Q: What does PET-OMat-S (machine-learned potential) give for Zr8Cu(100) surface (space group No. 139) (18.9 Å film)?
A: The surface energy is 1.66 J m-2.